MACE-MPA-0 (machine-learned potential) gives monoclinic InGa2Al3As6 in Pm a minimum optical phonon frequency ω_min at the Γ point (imaginary modes negative) of 48.55 cm⁻¹.